{"compound": "pristine RuAl(110)", "system": "ordered monolayer of the carboxylic acid C7H6O2 (R-COOH → RCOO* + ½ H2, R = phenyl), 2-molecule cell, 3.19 molecules/nm²", "method": "rev-vdW-DF2", "remark": "this kind of calculation missed its lab check; r2SCAN+rVV10's magnetism here may be an artefact; such changes were mostly too negative; a carboxylate has bent over, and binds through its carbon too; a ring has leant over, and binds through its carbons", "change in work function on coating [eV]": -1.14}
{"compound": "bare NiAl(110)", "system": "ordered monolayer of the amine C12H27N (R-NH2 → RNH2*, R = dodecyl), 3.46 molecules per nm², 2 per cell", "method": "optB88-vdW on rev-vdW-DF2 geometries", "remark": "this kind of calculation missed its lab check; such changes were mostly too negative; noisy by about 0.05 eV", "change in work function on coating [eV]": -2.50}